{"compound": "4H-silicon carbide", "space_group": "P63mc, hexagonal", "system": "Zn at the C position, 4H polytype, hexagonal (h) C site, charge -1, 1 unpaired electron", "method": "HSE06 (partly with r²SCAN force constants) + T-matrix", "remark": "not checked against measurements; the defect's scattering is probably a little low; a charged defect's resonance can depend on the cell's size; leaves out scattering by the defect's spin or reorientation; rough, as its electronic state depends on the k-points", "lowest resonant phonon-scattering frequency (sharp or broad, from the scattering phase shifts) [THz]": 2.8}